Simulation summary

1. disordered RuO2 layer on Ru(0001), with 3.8 OH per nm² (a model of ruthenium's native oxide), reaction O-H* + Ru(chd)(CO)3 → O-Ru(CO)3(chd·H)* (Ru(chd)(CO)3 = tricarbonyl(1,3-cyclohexadiene)ruthenium), slab cell with a surface area of 1.57 nm²: r2SCAN+rVV10 (remark: not checked against measurements; one patch of a glass that a learned potential made; other bonds change too) energy of the adsorbed products relative to the separated reactants -0.91 eV
2. θ-TaN(0001), with a full layer of NH in the places of the next N, Mo(CO)6 adsorbed, slab cell with a surface area of 0.89 nm²: transition-state theory on optB88-vdW//r2SCAN+rVV10 (remark: not checked against measurements; its electronic state is in doubt) log10 of the rate coefficient for molecular desorption in s⁻¹ at 150 °C 11.5, log10 of the rate coefficient for molecular desorption in s⁻¹ at 250 °C 12.5
3. amorphous SiO2 with 4.1 OH per nm², reaction [C6H5O3P]H* + Ru(EtCp)2 → [C6H5O3P]Ru(EtCp)* + EtCpH (Ru(EtCp)2 = bis(ethylcyclopentadienyl)ruthenium) at a full inhibitor layer of phenylphosphonic acid (bound by PhPO3H2 + OH* → PC6H6O3* + H2O; 3.4 per nm²), less one molecule per cell,, 1.45 nm² cell: optB88-vdW//r2SCAN+rVV10 (remark: not checked against measurements; one patch of a glass that a learned potential made; the slab has a lower form) energy of the adsorbed products relative to the separated reactants -0.05 eV
4. clean (110) surface of tungsten, reaction [C8H18O3P]H* + MoCl5 → [C8H18O3P]MoCl4* + HCl at a full inhibitor layer of octylphosphonic acid (bound by OctPO3H2 → PC8H18O3* + ½ H2; 5.4 per nm²), slab cell with a surface area of 1.48 nm²: optB88-vdW//r2SCAN+rVV10 (remark: not checked against measurements; from a constrained structure, not a true saddle) transition-state energy relative to the separated reactants 1.92 eV
5. bare TiN(100), reaction [C4H9S]* + AlH3(NMe3) → H* + [C4H9S]AlH2(NMe3) (AlH3(NMe3) = trihydrido(trimethylamine)aluminium) at a full inhibitor layer of butanethiol (bound by BuSH → C4H9S* + ½ H2; 5.6 per nm²), 1.78 nm² cell: r2SCAN+rVV10 (remark: not checked against measurements; other bonds change too; the reference layer relaxed to a lower form) energy of the adsorbed products relative to the separated reactants 0.71 eV, E(separated products) − E(separated reactants) 0.85 eV
6. amorphous MoO3 with 4.1 OH per nm² (a model of molybdenum's native oxide), carrying the product of O-H* + MoCl5 → O-MoCl4* + HCl (with that O pulled off the surface), reaction MoOCl4* + H2 → MoHOCl3* + HCl, 1.46 nm² supercell, gas pressure 10 Pa: transition-state theory on HSE06-D3(BJ)//r2SCAN+rVV10 (remark: not checked against measurements; an approximate top, which may be no true saddle; one patch of a glass that a learned potential made; the precursor's own reaction is doubtful; with estimated vibrations) log10 γ (γ = reaction probability per collision) at 250 °C -15.1
7. a-HfO2 (6.7 OH/nm²), reaction HfCl4 → HfCl3* + Cl* at a full inhibitor layer of 1,2,4-triazole (bound by triazole + OH* → C2H2N3* + H2O; 4.2 per nm²), slab cell with a surface area of 1.19 nm²: HSE06-D3(BJ)//r2SCAN+rVV10 (remark: not checked against measurements; one patch of a glass that a learned potential made) transition-state energy relative to the separated reactants 0.71 eV, reaction barrier from the adsorbed state 2.24 eV, change in transition-state energy on inhibition, inhibited minus uninhibited, most favourable site on each surface 3.08 eV, energy of the adsorbed products relative to the separated reactants -0.29 eV
8. bare Cu(111), reaction HfCp(OMe)3 → Hf(C5H5)(OMe)2* + OMe* (HfCp(OMe)3 = (cyclopentadienyl)trimethoxohafnium) at a full inhibitor layer of acetylacetone (enol) (bound by Hacac → C5H7O2* + ½ H2; 2.7 per nm²), 1.48 nm² cell: r2SCAN+rVV10 (remark: an unconfirmed saddle; the inhibitors move aside, over an unknown barrier) Hf–O distance between the reacting atoms in the transition state 3.24 angstrom, O–Cu distance between the reacting atoms in the transition state 2.03 angstrom
9. a-Al2O3 (7.2 OH/nm²), reaction O-H* + MoCl5 → O-MoCl4* + HCl at a full inhibitor layer of FC6H4NH2 (bound by FC6H4NH2 + OH* → C6H5NF* + H2O; 3.6 per nm²), slab cell with a surface area of 1.11 nm²: r2SCAN+rVV10 (remark: not checked against measurements; from a constrained structure, not a true saddle; one patch of a glass that a learned potential made; the adsorbed precursor is ionized, so this holds only at about one per cell; the slab has a lower form) reaction barrier from the adsorbed state 2.02 eV
10. clean (110) surface of molybdenum, MoO2Cl2 adsorbed on a full inhibitor layer of (dimethylamino)dimethyl(octyl)silane (bound by SiMe2(nOct)(NMe2) → SiC12H28N* + ½ H2; 2.6 per nm²), slab cell with a surface area of 1.54 nm²: optB88-vdW//r2SCAN+rVV10 (remark: not checked against measurements; the adsorbed precursor is ionized, so this holds only at about one per cell) adsorption energy of the intact molecule, negative when bound -1.46 eV
11. amorphous Si3N4 with 4.3 NH2 and 4.3 NH per nm², carrying the product of Mo(MeCp)(CO)2(NO) → Mo(MeCp)(CO)(NO)* + CO, H2 adsorbed, 1.16 nm² cell: ωB97M-V//r2SCAN+rVV10 (remark: not checked against measurements; one patch of a glass that a learned potential made; the reference surface relaxed to a lower form; the slab has a lower form) adsorption energy of the intact molecule, negative when bound -0.11 eV
12. dimerized (100) face of Si0.5Ge0.5 (2×1 reconstruction, every dimer atom singly H-terminated), reaction Si-H* + SiH3Cl → Si-SiH3* + HCl, 1.22 nm² supercell, gas pressure 10 Pa: transition-state theory on HSE06-D3(BJ)//r2SCAN+rVV10 (remark: r2SCAN+rVV10 missed its lab check on sticking probabilities; one random arrangement of the alloy; with estimated vibrations) log10(k/s⁻¹) from the adsorbed state at 250 °C -4.3
13. Ru(0001), with a quarter layer of O in hcp hollows (2×2), bis(ethylcyclopentadienyl)ruthenium adsorbed on a full inhibitor layer of aniline (bound by aniline → C6H6N* + ½ H2; 4.0 per nm²), 1.76 nm² cell: transition-state theory on optB88-vdW//r2SCAN+rVV10 (remark: not checked against measurements; with estimated vibrations) Ea(molecular desorption, 250 °C) in the Arrhenius rate law 0.74 eV, log10 of the rate coefficient for molecular desorption in s⁻¹ at 150 °C 9.4, log10 of the rate coefficient for molecular desorption in s⁻¹ at 250 °C 11.1, log10 of the rate coefficient for molecular desorption in s⁻¹ at 350 °C 12.3
14. product state of O-H* + Mo(PhEt)2 → O-Mo(PhEt)(PhEt·H)* on a-TiO2 at 4.1 OH nm⁻², reaction Mo(PhEt)(PhEt·H)* + H2 → MoH(PhEt)(PhEt·H)* + H* (with that H on an atom that held the fragment), slab cell with a surface area of 1.46 nm²: r2SCAN+rVV10 (remark: one patch of a glass that a learned potential made; the precursor's own reaction is doubtful) dTS(H–O) of the bond formed in the reaction 1.94 angstrom, dTS(Mo–H) of the bond formed in the reaction 2.34 angstrom, transition-state distance of the cleaved H-H bond 0.77 angstrom, lower bound on the imaginary frequency of the transition state 384 1/cm
15. AlN(0001), with NH2 on three in four of the top Al atoms and NH3 on the rest, carrying the product of N-H* + Ru(EtCp)(dmpd) → N-Ru(EtCp)* + Hdmpd, reaction Ru(EtCp)* + H2 → RuH* + EtCpH, 1.00 nm² supercell, gas pressure 10 Pa: transition-state theory on r2SCAN+rVV10 (remark: not checked against measurements; a structure isn't fully relaxed; the polar slab has an unscreened field; the precursor's own reaction is doubtful) Arrhenius activation energy for product desorption into the gas phase at 250 °C 2.20 eV, log10 of the prefactor of desorption of the gaseous product in s⁻¹ at 250 °C 18.5, lg(k_des/s⁻¹) for gaseous product desorption, T = 250 °C -2.7
16. clean (111) surface of iridium, reaction MoO2Cl2 → MoO2Cl* + Cl* at a full inhibitor layer of aniline (bound by aniline → aniline*; 1.3 per nm²), slab cell with a surface area of 1.59 nm²: optB88-vdW//r2SCAN+rVV10 (remark: not checked against measurements) transition-state energy relative to the separated reactants -2.31 eV, change in transition-state energy on inhibition, inhibited minus uninhibited, most favourable site on each surface -0.50 eV, energy of the adsorbed products relative to the separated reactants -2.53 eV
17. clean TiSi2(001) with the C54 structure, reaction C6H6N* + H2O → aniline + OH* at a full inhibitor layer of aniline (bound by aniline → C6H6N* + H*; 4.5 per nm²), 1.57 nm² supercell, gas pressure 10 Pa: transition-state theory on optB88-vdW//r2SCAN+rVV10 (remark: r2SCAN+rVV10 missed its lab check on layers' densities and losses; a higher saddle may lie on the way; a lower path may exist; the loss may only thin the layer; the saddle may be that of another motion; the slab has a lower form) log10 of net reaction events per site per second at 150 °C, disregarding competing reactions -5.6, log10 of net reaction events per site per second at 250 °C, disregarding competing reactions -3.4, log10 of net reaction events per site per second at 350 °C, disregarding competing reactions -1.9, log10 of net reaction events per site per second at 450 °C, disregarding competing reactions -0.9
18. a-WO3 with 4.1 OH/nm² (W native oxide model), reaction O-H* + MoCl5 → O-MoCl4* + HCl at a full inhibitor layer of trimethoxy(propyl)silane (bound by Si(nPr)(OMe)3 + H* → SiC5H13O2* + CH4O; 2.0 per nm²), less one molecule per cell,, slab cell with a surface area of 1.46 nm²: optB88-vdW//r2SCAN+rVV10 (remark: not checked against measurements; one patch of a glass that a learned potential made) E(separated products) − E(separated reactants) -0.36 eV
19. OH-terminated wz-CoO(0001), 5.7 bridge-bonded OH per nm², a model for cobalt's native oxide, reaction O-H* + MoO2Cl2 → O-MoO2Cl* + HCl at a full inhibitor layer of 3-hexyne (bound by hexyne + H* → C6H11*; 2.8 per nm²), less one molecule per cell,, 1.40 nm² supercell, gas pressure 10 Pa: transition-state theory on rev-vdW-DF2//r2SCAN+rVV10 (remark: not checked against measurements; other bonds change too; this method nearly closes the oxide's gap; with estimated vibrations) log10 of net reaction events per site per second at 250 °C, disregarding competing reactions 4.2, log10 of net reaction events per site per second at 400 °C, disregarding competing reactions 4.2, log10 of net reaction events per site per second at 550 °C, disregarding competing reactions 4.1
20. hydroxylated monoclinic ZrO2(-111), with 4.5 bridging OH per nm², reaction O-H* + Mo(cht)(CO)3 → O-Mo(CO)3(cht·H)* (Mo(cht)(CO)3 = tricarbonyl(cycloheptatriene)molybdenum), 1.33 nm² cell: ωB97M-V//r2SCAN+rVV10 (remark: r2SCAN+rVV10 missed its lab check on barriers) transition-state energy relative to the separated reactants 0.00 eV, maximum activation energy from any minimum along the reaction path 0.99 eV
21. bare Mo(110) versus hydroxylated monoclinic HfO2(-111), with 2.3 terminal OH and 2.3 bridging OH per nm², initial uptake of Mo(CO)6 with no inhibitor, precursor at 10 Pa: transition-state theory on optB88-vdW//r2SCAN+rVV10 (no better than guessing on published processes) (remark: r2SCAN+rVV10 missed its lab check on sticking probabilities; first steps on ideal surfaces, not a film's selectivity; the limits are for a further step that takes 1 s or no time; this approach missed its lab check on selectivity; uptake on Mo(110) may be too high) lower limit of log10 of the uptake rate on Mo(110) over that on crystalline HfO2 (150 °C) 3.4, lower limit of log10 of the uptake rate on Mo(110) over that on crystalline HfO2 (250 °C) 3.9, lower limit of log10 of the uptake rate on Mo(110) over that on crystalline HfO2 (350 °C) 4.2, upper limit of log10 of the uptake rate on Mo(110) over that on crystalline HfO2 (150 °C) 9.4, upper limit of log10 of the uptake rate on Mo(110) over that on crystalline HfO2 (250 °C) 8.9, upper limit of log10 of the uptake rate on Mo(110) over that on crystalline HfO2 (350 °C) 8.1
22. Cu2O(100) with 5.6 bridging OH per nm² (a model of copper's native oxide), reaction O-H* + Ru(EtCp)2 → O-Ru(EtCp)* + EtCpH (Ru(EtCp)2 = bis(ethylcyclopentadienyl)ruthenium), 1.43 nm² cell, gas at 10 Pa: transition-state theory on r2SCAN+rVV10 (remark: this method missed its lab check on sticking probabilities) log10 of the frequency factor for reaction of the adsorbed molecule in s⁻¹ at 250 °C 12.8, log10(k/s⁻¹) from the adsorbed state at 250 °C -6.5
23. 4H-SiC(0001) with each outermost Si atom capped by a single OH, reaction O-H* + Hf(OtBu)4 → O-Hf(OtBu)3* + tBuOH (Hf(OtBu)4 = tetrakis(tert-butoxo)hafnium), 1.80 nm² supercell, gas pressure 10 Pa: transition-state theory on r2SCAN+rVV10 (remark: this method missed its lab check on sticking probabilities; on the hexagonally stacked one of this polytype's two terraces) log10 of net reaction events per site per second at 150 °C, disregarding competing reactions -2.6, log10 of net reaction events per site per second at 250 °C, disregarding competing reactions -3.5, log10 of net reaction events per site per second at 350 °C, disregarding competing reactions -4.1, log10 of net reaction events per site per second at 450 °C, disregarding competing reactions -4.5
24. clean (111) surface of platinum, HfCl4 adsorbed on a full inhibitor layer of butylphosphonic acid (bound by BuPO3H2 → PC4H10O3* + ½ H2; 4.8 per nm²), less one molecule per cell,, slab cell with a surface area of 1.67 nm²: transition-state theory on rev-vdW-DF2//r2SCAN+rVV10 (remark: not checked against measurements; the reference layer relaxed to a lower form; with estimated vibrations) Ea(molecular desorption, 250 °C) in the Arrhenius rate law 1.98 eV, log10 of the rate coefficient for molecular desorption in s⁻¹ at 150 °C -6.4, log10 of the rate coefficient for molecular desorption in s⁻¹ at 250 °C -1.9, log10 of the rate coefficient for molecular desorption in s⁻¹ at 350 °C 1.1
25. clean (0001) surface of cobalt, reaction [C6H5N]H* + CoCp(CO)2 → [C6H5N]Co(CO)2* + CpH (CoCp(CO)2 = dicarbonyl(cyclopentadienyl)cobalt) at a full inhibitor layer of aniline (bound by aniline → C6H6N* + ½ H2; 2.0 per nm²), slab cell with a surface area of 1.47 nm²: r2SCAN+rVV10 H–C distance between the reacting atoms in the transition state 1.39 angstrom, Co–N distance between the reacting atoms in the transition state 2.01 angstrom, N–H distance between the reacting atoms in the transition state 1.35 angstrom, rTS(Co–C), shortest of 5 reacting contacts 2.67 angstrom, reacting cobalt–carbon distance at the transition state, longest of 5 3.85 angstrom
26. bare Cu(111) versus 4H-SiC(0001), with one H on each top Si atom, initial uptake of tetrakis(ethylmethylamido)hafnium with no inhibitor, p_precursor = 10 Pa: transition-state theory on r2SCAN+rVV10 (no better than guessing on published processes) (remark: this method missed its lab check on sticking probabilities; first steps on ideal surfaces, not a film's selectivity; this approach missed its lab check on selectivity; uptake on Cu(111) may be too high; uptake on H-terminated SiC may be too low) log10(r(Cu(111))/r(H-terminated SiC)) at 150 °C 24.1, log10(r(Cu(111))/r(H-terminated SiC)) at 250 °C 21.2, log10(r(Cu(111))/r(H-terminated SiC)) at 350 °C 19.2